DFT results

Compound	Space group	Theory	Result
VMo2CrN4	P-6m2	MACE-MPA-0 (machine-learned potential)	elastic constant C44 166.8 GPa; Poisson's ratio (Hill average) 0.293; longitudinal speed of sound in a polycrystal 8.939 km/s; transverse speed of sound in a polycrystal 4.838 km/s; elastic Debye temperature 764.5 K
Au3In5Sn	Imm2	DFT (PBEsol)	formation energy -0.2 eV per atom